First-principles data

GGA-PBEsol gives Be1 Cd3 Mg2 Te6 (space group P3m1, trigonal) an elastic tensor component C13 of 28.95 GPa, an elastic tensor component C33 of 74.49 GPa, an elastic tensor component C44 of 12.02 GPa, a ν_H of 0.349, an aggregate compressional wave velocity V_P of 3.439 km s⁻¹ and a polycrystalline shear wave velocity of 1.658 km s⁻¹.
BEEF-vdW predicts that Ca1 O2 Zn1 (space group P3_121, trigonal) has an elastic tensor component C13 of 63.55 GPa, an elastic tensor component C33 of 136.0 GPa, an elastic tensor component C44 of 26.68 GPa, a ν_H of 0.389, an aggregate compressional wave velocity V_P of 5.719 km s⁻¹ and a polycrystalline shear wave velocity of 2.440 km s⁻¹.
GGA-PBEsol gives Ge1 Mg1 N2 (space group I-42d, tetragonal) an elastic tensor component C13 of 135.8 GPa, an elastic tensor component C33 of 176.3 GPa, an elastic tensor component C44 of 134.8 GPa, a ν_H of 0.284, an aggregate compressional wave velocity V_P of 7.693 km s⁻¹ and a polycrystalline shear wave velocity of 4.228 km s⁻¹.
GGA-PBEsol gives CsRbZn2Sb2 (space group P-3m1) an elastic tensor component C13 of 7.96 GPa, an elastic tensor component C33 of 36.39 GPa, an elastic tensor component C44 of 12.06 GPa, a ν_H of 0.225, an aggregate compressional wave velocity V_P of 3.281 km s⁻¹ and a polycrystalline shear wave velocity of 1.956 km s⁻¹.
GGA-PBEsol predicts that N1 V1 W1 (space group P3m1, trigonal) has an elastic tensor component C13 of 257.9 GPa, an elastic tensor component C33 of 450.1 GPa, an elastic tensor component C44 of 122.4 GPa, a Drude plasma energy ħω_p averaged over directions of 6.871 eV, an unscreened plasma energy in the basal plane of 6.658 eV and a Drude ħω_p (c-axis component) of 7.278 eV.
GGA-PBEsol predicts that Be1 Cd2 Te4 Zn1 (space group R3m, rhombohedral) has an elastic tensor component C13 of 30.60 GPa, an elastic tensor component C33 of 91.10 GPa, an elastic tensor component C44 of 17.29 GPa, a ν_H of 0.318, an aggregate compressional wave velocity V_P of 3.541 km s⁻¹ and a polycrystalline shear wave velocity of 1.831 km s⁻¹.
HSE gives Co1 Ga2 La1 Zn1 (space group I-4m2, tetragonal) an elastic tensor component C13 of 54.08 GPa, an elastic tensor component C33 of 126.2 GPa, an elastic tensor component C44 of 65.85 GPa, a largest single-site spin moment (m_max) of 1.991 μB, a ν_H of 0.213 and an aggregate compressional wave velocity V_P of 4.751 km s⁻¹.
GGA-PBEsol predicts that Ag1 Cs1 Mg1 Te2 (space group I-4m2, tetragonal) has an elastic tensor component C13 of 14.31 GPa, an elastic tensor component C33 of 32.44 GPa, an elastic tensor component C44 of 11.89 GPa, a ν_H of 0.272, an aggregate compressional wave velocity V_P of 2.734 km s⁻¹ and a polycrystalline shear wave velocity of 1.530 km s⁻¹.
GGA-PBEsol predicts that Au1 Lu1 Te2 (space group R-3m, rhombohedral) has an elastic tensor component C13 of 39.92 GPa, an elastic tensor component C33 of 164.1 GPa, an elastic tensor component C44 of 1.85 GPa and a ν_H of 0.415.
GGA-PBEsol gives Ir2 Mo1 Ta1 (space group I-4m2, tetragonal) an elastic tensor component C13 of 231.3 GPa, an elastic tensor component C33 of 452.9 GPa, an elastic tensor component C44 of 176.0 GPa, a ν_H of 0.299, an aggregate compressional wave velocity V_P of 5.291 km s⁻¹ and a polycrystalline shear wave velocity of 2.831 km s⁻¹.
HSE predicts that Pt2 Ta1 (space group I4/mmm, tetragonal) has an elastic tensor component C13 of 188.7 GPa, an elastic tensor component C33 of 471.9 GPa, an elastic tensor component C44 of 103.3 GPa and a ν_H of 0.359.
rVV10 gives Ba1 I6 Sn2 (space group R-3m, rhombohedral) an elastic tensor component C13 of 12.07 GPa, an elastic tensor component C33 of 21.14 GPa, an elastic tensor component C44 of 8.03 GPa and a ν_H of 0.314.
Experimentally, Mn1 Te2 (cubic, Pa-3) has an ordered moment of 5 μB (for Mn, 4.2 K). rVV10 gives Mn1 Te2 (space group P6_3/mmc, hexagonal) (remark: not the ground state) an elastic tensor component C13 of 23.53 GPa, an elastic tensor component C33 of 42.14 GPa, an elastic tensor component C44 of 11.19 GPa, a largest single-site spin moment (m_max) of 3.309 μB and a ν_H of 0.303.
r²SCAN+rVV10 gives Mo3 Se1 Te5 (space group R3, rhombohedral) an elastic tensor component C13 of 18.54 GPa, an elastic tensor component C33 of 31.10 GPa, an elastic tensor component C44 of 11.33 GPa and a ν_H of 0.246.
GGA-PBEsol gives Au2 Pd1 Zn1 (space group I-4m2, tetragonal) an elastic tensor component C13 of 150.0 GPa, an elastic tensor component C33 of 211.5 GPa, an elastic tensor component C44 of 49.72 GPa, a Drude plasma energy ħω_p averaged over directions of 7.020 eV, an unscreened plasma energy in the basal plane of 6.060 eV and a Drude ħω_p (c-axis component) of 8.626 eV.
vdW-DF-cx predicts that Cl6 In1 P1 (space group P312, trigonal) has an elastic tensor component C13 of 2.36 GPa, an elastic tensor component C33 of 18.72 GPa, an elastic tensor component C44 of 3.02 GPa and a ν_H of 0.273.